## ZnCd3Se4 in No. 121
HSE06 results
calculated band gap: 1.63 eV

## AgBa2As in No. 166
HSE06 results
elastic Debye temperature: 150.5 K

## MoNiAl2 in Fm-3m, +3% biaxial strain in the (001) plane, other dimensions held
LDA results
lowest optical phonon at the zone centre (negative if imaginary): 153.5 cm⁻¹

## Ag2CdSiS2Se2 in Fmm2
HLE17 results
remark: doubtful
hole mass (harmonic mean over directions): 0.885 m_e

## SiSSe in No. 12, under 3 GPa
PET-OMat-S+D3(BJ) (machine-learned potential) results
remark: without LO-TO splitting
highest zone-center phonon frequency: 575 cm⁻¹

## BiTa2K3O9 in No. 164
HISS results
elastic constant C33: 337.3 GPa
elastic constant C44: 151.0 GPa
Poisson's ratio (Hill average): 0.237
longitudinal speed of sound in a polycrystal: 7.201 km/s
transverse speed of sound in a polycrystal: 4.230 km/s
elastic Debye temperature: 595.3 K

## Cu2LiNaBr4 in No. 23
HSEsol results
remark: doubtful: it relaxed to a cell whose proportions differ from the given one's by over 8%
lowest optical phonon at the zone centre (negative if imaginary): 16.93 cm⁻¹

## tin carbide (SnC) in No. 136, uniaxial strain ε = +0.5% along [001]
PBEsol results
remark: doubtful
static dielectric constant: 13.2

## YLa2Mg in No. 99
r2SCAN results
lattice constant a: 3.776 Å
lattice constant c: 9.213 Å
density: 4.944 g/cm³
mean distance to the nearest neighbour: 3.425 Å

## Pt2MnTi in No. 139
RPA@PBEsol results
remark: doubtful: it includes the strain energy of another functional's geometry
formation energy: -0.81 eV per atom

## Au5AgPt2 in No. 139, uniaxial strain ε = -3% along [110]
r2SCAN results
mean transverse strain: 1.419 %

## ZrHfS4 in No. 10, biaxial ε_∥ = -1.6%, (001) plane
HSE06+D3(BJ) results
calculated band gap: 1.53 eV